Crystal & Theory & Remark & Result \\
\hline
As5Te58S37 glass & r²SCAN+rVV10 & a learned potential made the glass & harmonic specific heat at 500 K 0.272 J g⁻¹ K⁻¹; harmonic specific heat at 600 K 0.274 J g⁻¹ K⁻¹ \\
amorphous Zr55Ti25Hf20 oxide & r²SCAN+rVV10 & a learned potential made the glass & ε∞ 4.90; static relative permittivity 24.2 \\
Ge23Sb23Se29Te25 glass & r²SCAN+rVV10 & a learned potential made the glass; its conductivities tend to be high & Cahill-Watson-Pohl minimum thermal conductivity at T = 300 K 0.27 W/m·K; glass-limit thermal conductivity from Cahill's formula for T ≫ ΘD 0.27 W/m·K; speed of sound (longitudinal) 2.36 km s⁻¹; transverse elastic wave velocity 1.26 km s⁻¹ \\
87ZrO2–13Y2O3 glass (mol%) & r²SCAN+rVV10 & a learned potential made the glass & ε∞ 4.49; static relative permittivity 22.5 \\
Ge18Te66Se16 glass & r²SCAN+rVV10 & a learned potential made the glass; this method failed its lab check; its conductivities tend to be low & Allen-Feldman thermal conductivity at 300 K 0.123 W/m·K; thermal diffusivity α at 300 K 0.107 mm²/s \\
59.2TiO2–23.2Bi2O3–17.6Nb2O5 glass (mol%) & r²SCAN+rVV10 & a learned potential made the glass & harmonic specific heat at 100 K 0.171 J g⁻¹ K⁻¹; harmonic specific heat at 150 K 0.251 J g⁻¹ K⁻¹; harmonic specific heat at 200 K 0.313 J g⁻¹ K⁻¹; harmonic specific heat at 250 K 0.359 J g⁻¹ K⁻¹; harmonic specific heat at 300 K 0.392 J g⁻¹ K⁻¹; harmonic specific heat at 400 K 0.435 J g⁻¹ K⁻¹ \\
B51N32H17 glass (mass density 2.584 g cm⁻³) & r²SCAN+rVV10 & a learned potential made the glass & Young modulus 375.691 GPa; CN_avg 4.080; mean bond length ⟨d⟩ 1.605 Å; E_form -0.519 eV atom⁻¹; hydrostatic pressure P 6.301 GPa \\
amorphous Si56N44 at 2.608 g/cm³ & r²SCAN+rVV10 & a learned potential made the glass & harmonic specific heat at 100 K 0.197 J g⁻¹ K⁻¹; harmonic specific heat at 150 K 0.358 J g⁻¹ K⁻¹; harmonic specific heat at 200 K 0.499 J g⁻¹ K⁻¹; harmonic specific heat at 250 K 0.616 J g⁻¹ K⁻¹; harmonic specific heat at 300 K 0.711 J g⁻¹ K⁻¹; harmonic specific heat at 400 K 0.845 J g⁻¹ K⁻¹ \\